- MgIn2N2 (R-3m), (10-14) surface, ending in In over N, from the bulk band edges: r2SCAN ionization energy 4.05 eV
- Y2CoRuO6 (P21/c), (010) surface, ending in half a plane of O over half a plane of O and Y, from the bulk band edges: r2SCAN+U ionization energy 5.23 eV
- Cu2O4Y (I41/a), (101) facet, top layer O, then O and 3 Cu, from the bulk band edges: r2SCAN ionization energy 6.82 eV
- marcasite iron ditelluride, (010) facet, top layer Te, then Fe, from the bulk band edges: r2SCAN ionization energy 4.73 eV
- Cu4Gd4Rb2S9 (C2/m), (100) facet, top layer a half layer of S, then Rb, from the bulk band edges: HSE06 ionization energy 4.58 eV
- β-iron disilicide, (001) facet, top layer Fe, then 2 Si, from the bulk band edges: r2SCAN ionization energy 5.03 eV; vs observed: FeSi2 (β, Cmce): ionisation energy 4.71 eV (n-type film, epitaxial on Si(111), photoelectron threshold)
- SrZnO2 (strontium zinc oxide) (Pnma), (101) facet, top layer Zn, then Sr and O, from the bulk band edges: r2SCAN ionization energy 4.43 eV
- AgOF (P-1), (11-1) surface, ending in AgOF over AgOF, from the bulk band edges: r2SCAN ionization energy 5.56 eV
- F2O7Te2V2 (P-1), (010) facet, top layer O, then F, from the bulk band edges: HSE06 ionization energy 7.58 eV
- wolframite-type scandium tantalate, (001) facet, top layer O, then O and ScTa, from the bulk band edges: r2SCAN ionization energy 7.47 eV
- ordered Sr0.5Ca1.5Sn (Pmc21), (010) facet, top layer Sr, then Sn, from the bulk band edges: r2SCAN ionization energy 2.47 eV
- cubic antiperovskite Mg3NSb, (210) facet, top layer a half layer of MgSb, then Mg2N, from the bulk band edges: r2SCAN ionization energy 4.45 eV
- stannite CdCu2GeTe4, (110) facet, top layer Te, then 2 Cu, from the bulk band edges: HSE06 ionization energy 5.61 eV
- C12H22CaO14 (calcium gluconate) (C2), (101) facet, top layer H (out of HO2), then O, H, 2 H, 2 O (out of HO2) and H, from the bulk band edges: r2SCAN+rVV10 ionization energy 6.86 eV
- vacancy-ordered double perovskite cesium tin(IV) chloride, (331) facet, top layer 2 Cl, then CsCl, from the bulk band edges: r2SCAN+rVV10 ionization energy 7.55 eV
- CuF11NaZr2 (P-1), (010) facet, top layer F, then F, from the bulk band edges: r2SCAN ionization energy 8.43 eV
- PX-phase PTO, (001) facet, top layer a half layer of PbTiO3, then PbTiO3, from the bulk band edges: r2SCAN ionization energy 5.96 eV; vs observed: PbTiO3 (P4mm): ionisation energy 6.9 eV (valence band maximum relative to vacuum)
- BaH4Mg (Cmcm), (001) facet, top layer a half layer of H, then BaMgH, from the bulk band edges: HSE06 ionization energy 4.90 eV
- mawbyite (As2Fe2H2O10Pb), (001) facet, top layer a half layer of PbO2, then As, from the bulk band edges: r2SCAN+U ionization energy 6.99 eV
- KNaNbNdO5 (P4/nmm), (101) facet, top layer Na, then 2 O, from the bulk band edges: r2SCAN (remark: 4f levels left out) ionization energy 4.46 eV
- BBiS4Sn (P21), (001) facet, top layer Bi, then S, from the bulk band edges: r2SCAN+rVV10 ionization energy 5.00 eV
- K2Sn(NH2)6 (R-3), (11-20) surface, ending in H over H, H, N, H, H, 2 N and H, from the bulk band edges: r2SCAN ionization energy 4.78 eV
- La15GdO24 (C2), (001) surface, ending in LaO3 over 2 La, from the bulk band edges: r2SCAN ionization energy 4.44 eV
- InO8P2Sc (I-4m2), (110) facet, top layer 2 O, then InP, from the bulk band edges: HSE06 ionization energy 9.25 eV
- C24H24Cl6Cu2N4O8 (P-1), (001) facet, top layer H (out of CuO2H3), then C, N, H (out of CH), C (out of CCl), N, CH, C, C, C (out of CCl) and H, from the bulk band edges: HSE06 ionization energy 6.89 eV
- FMnO4P (P-1), (10-1) facet, top layer O, then PO, from the bulk band edges: HSE06 ionization energy 8.81 eV
- calcite-type indium orthoborate, (01-12) facet, top layer a half layer of BO, then O, from the bulk band edges: r2SCAN ionization energy 8.38 eV
- SrCoGe2O6 (C2/c), (110) surface, ending in O over CoO, from the bulk band edges: HSE06 ionization energy 7.02 eV
- Ba(SCN)2 (barium thiocyanate) (C2/c), (001) facet, top layer N, then C, from the bulk band edges: r2SCAN ionization energy 6.95 eV
- Ce3Si2S8Br (C2/c), (20-1) surface, ending in S over S, S and S, from the bulk band edges: r2SCAN ionization energy 5.63 eV
- SiO2 (C2/c), (11-2) surface, ending in O over O, from the bulk band edges: HSE06 ionization energy 9.51 eV; vs observed: SiO2 (amorphous): ionisation energy 9.4 eV
- O12ScY7 (C2/c), (110) facet, top layer YO3, then Y2O3, from the bulk band edges: r2SCAN ionization energy 5.05 eV